According to r²SCAN+rVV10 with HSE06 band edges, Mo(110)/La2SiO5(−101) has an electron barrier height of 2.17 eV.
According to r²SCAN+rVV10 with HSE06 band edges, a cubic Au(111) contact to hexagonal NaO(10-10) (remark: this method failed a lab check: a barrier's change between two metals on one substrate) has an electron barrier height of 2.55 eV and a hole barrier height of 1.43 eV.
According to r²SCAN+rVV10 with HSE06 band edges, Fm-3m Ni(100) on P21/m HfS3(001), fit 2 (remark: this method failed a lab check: a barrier's change between two metals on one substrate) has an electron barrier height of 0.247 eV and a hole barrier height of 1.69 eV.
At the r²SCAN+rVV10 with HSE06 band edges level, a cubic RuAl(100) contact to hexagonal InGaO3(11-20) (remark: this method failed a lab check: a barrier's change between two metals on one substrate) shows an electron barrier height of 0.237 eV and a hole barrier height of 3.06 eV.
At the r²SCAN+rVV10 with HSE06 band edges level, Pm-3m NdHg(111) on C2/m ZnV2O6(10-1) (remark: this method failed a lab check: a barrier's change between two metals on one substrate; 4f levels left out) shows an electron barrier height of 0.470 eV and a hole barrier height of 3.11 eV.
At the r²SCAN+rVV10 with HSE06 band edges level, a hexagonal Ti2GaN(0001) contact to trigonal La2O2S(0001) (remark: this method failed a lab check: a barrier's change between two metals on one substrate) shows an electron barrier height of 0.580 eV and a hole barrier height of 3.50 eV.
According to r²SCAN with HSE06 band edges, HfGe2 on Ge(111) has an electron barrier height of 0.499 eV and a hole barrier height of 0.154 eV.
At the r²SCAN+rVV10 with HSE06 band edges level, a hexagonal Nb4AlC3(0001) contact to tetragonal AgGaSe2(103), coincidence cell 2 (remark: this method failed a lab check: a barrier's change between two metals on one substrate) shows an electron barrier height of 0.141 eV and a hole barrier height of 1.25 eV.